DFT results

DFT-PBE run on monoclinic ordered In0.2Al0.8Sb in Cm, neutral V_Al center (site 1 of 4), supercell of 30 atoms (remark: doubtful) finished: net magnetic moment of the simulation cell (spin only) = 0.998 μ_B
PET-OMat-S (machine-learned potential) run on tetragonal TaCo2Al in P4/mmm finished: arithmetic mean of the Voigt and Reuss shear moduli = 80.91 GPa, E_VRH = 212.6 GPa, elastic tensor component C11 = 276.5 GPa, elastic tensor component C12 = 136.3 GPa, elastic tensor component C13 = 152.3 GPa, elastic tensor component C33 = 281.1 GPa
PBE0@PBE run on tetragonal BaClBr in P4/nmm, (100) surface plane, 9.9 Å thick film finished: calculated E_g = 6.60 eV
DFT-PBE run on A15 Nb3Pt, Ta_Nb center, on 1 of 24 sublattice sites (remark: doubtful: it includes the strain energy of another functional's geometry) finished: energy of substitution = -0.07 eV
PBE+D3(BJ) run on rhombohedral SnC in R3m, neutral Cu_i center, supercell of 32 atoms finished: D(E) averaged from about 0.4 eV below to about 0.4 eV above E_F = 0.121 states/eV per atom
DFT (r2SCAN) run on A15 Nb3Al, Zr_Nb center, 4.17% Zr-doped (remark: doubtful: the average over energy may be far from the value at the Fermi level itself, and can even change the other way) finished: D(E) averaged from about 0.4 eV below to about 0.4 eV above E_F = 1.172 states/eV per atom
revPBE+D3(BJ) run on tetragonal Cd2ZnTe3 in I-4m2, (100) surface plane, 9.0 Å thick film (remark: doubtful: it includes the strain energy of another functional's geometry) finished: surface energy = 0.49 J m-2
DFT-PBE run on wurtzite GaAs in P63mc, (10-10) surface plane, 3.5 Å thick film finished: conduction band minimum below the vacuum level = 3.52 eV; vs measured: GaAs (F-43m): electron affinity 4.07 eV (300 K)
HSEsol run on MoW2S3Se3, sheet (remark: doubtful) finished: conduction band minimum below the vacuum level = 4.10 eV
DFT-PBEsol run on orthorhombic NbCoCu in Imma, Mn_Nb center, 25% Mn-doped finished: D(E) averaged from about 0.4 eV below to about 0.4 eV above E_F = 1.111 states/eV per atom, spin polarisation of the electronic states near the Fermi level = -12.84 %, net magnetic moment of the simulation cell (spin only) = 4.749 μ_B, max. atomic spin moment m_s = 3.117 μ_B
r2SCAN+D3(BJ) run on 2H-WSSe in P63mc, sheet, 2 layers (remark: doubtful) finished: IP = 5.84 eV
PBEsol+D3(BJ) run on rhombohedral ordered In0.5Ga0.5Se in R3m, atomically thin sheet, 2-layer slab (remark: doubtful) finished: conduction band minimum below the vacuum level = 4.42 eV
hybrid DFT (HSE06) run on Mo2SeTe3 in P3m1, neutral Se vacancy, 24-atom cell (remark: doubtful) finished: net magnetic moment of the simulation cell (spin only) = 0.500 μ_B, max. atomic spin moment m_s = 0.195 μ_B
PBE+D3(BJ) run on trigonal NbBiCl in P3m1, atomically thin sheet, 3-layer slab finished: E_vac − E_F = 3.75 eV
DFT-PBEsol run on trigonal VBGe2 in P3m1 finished: formation energy per atom = 0.31 eV/atom
DFT-PBE run on monoclinic Pt2TiAl6 in C2/m, Pb_Al center (4-fold site), on 1 of 24 sublattice sites finished: D(E) averaged from about 0.4 eV below to about 0.4 eV above E_F = 0.609 states/eV per atom
DFT-PBEsol run on Nb2AlC MAX phase in P63/mmc, Si_Al center, on 1 of 8 sublattice sites finished: D(E) averaged from about 0.4 eV below to about 0.4 eV above E_F = 0.360 states/eV per atom
PET-OMat-S (machine-learned potential) run on monoclinic Ta2Nb2As4Sb3P in Cm finished: V/N = 19.9 Å3/atom
DFT (LDA) run on rhombohedral TaAsBr in R3m, atomically thin sheet, 4-layer slab finished: D(E) averaged from about 0.2 eV below to about 0.2 eV above E_F = 0.986 states/eV per atom
DFT (LDA) run on tetragonal ordered Al0.5Ga0.5As in P-4m2, (100) surface plane, 6.1 Å thick film finished: calculated E_g = 0.32 eV
WC run on orthorhombic Ba2CdAs2 in Cmc21, (100) surface plane, 9.1 Å thick film finished: IP = 3.43 eV
AM05 run on YThNi4B4C2 in Cmmm (remark: doubtful: it includes the strain energy of another functional's geometry) finished: ΔE_mix vs. I4/mmm ThNi2B2C and I4/mmm YNi2B2C = 8.278 meV atom⁻¹
PBE0@PBE run on orthorhombic ordered Sn0.5Ge0.5N in Ima2, (010) surface plane, 3.9 Å thick film finished: IP = 5.84 eV
MACE-MPA-0 (machine-learned potential) run on Hg2STe in Pmn21 finished: formation energy per atom = -0.13 eV/atom
PBE+D3(BJ) run on monoclinic In4Ga2TeSe5 in Cm (remark: doubtful: the gap is so narrow that the bands may be inverted) finished: hole effective mass (harmonic mean over directions) = 0.093 m₀
DFT (r2SCAN) run on BiAs in R3m, neutral B interstitial, 32-atom cell, As-rich finished: E_f = 2.92 eV
DFT-PBE run on orthorhombic SnHf3O8 in Immm, (001) surface plane, 3.4 Å thick film finished: E_vac − E_F = 5.90 eV
rev-vdW-DF2 run on SnGeS2Se2 in C2/m, sheet, 2 layers (remark: doubtful: the gap is so narrow that the bands may be crossed or inverted) finished: calculated direct band gap = 0.202 eV
rev-vdW-DF2 run on rhombohedral PtTe in R-3m, atomically thin sheet, 1L finished: formation energy per atom = -0.17 eV/atom
DFT-PBE run on GeSSe, atomically thin sheet (remark: doubtful) finished: IP = 5.67 eV
DFT-PBE run on monoclinic CaV2O6 in C2/m, (110) surface plane, 3.5 Å thick film finished: average nearest-neighbor distance = 1.762 Å, film thickness (nucleus to nucleus) = 2.289 Å, shortest interatomic distance = 1.665 Å
PBE0 run on orthorhombic BaH2, (010) surface plane, 8.2 Å thick film finished: calculated direct band gap = 4.055 eV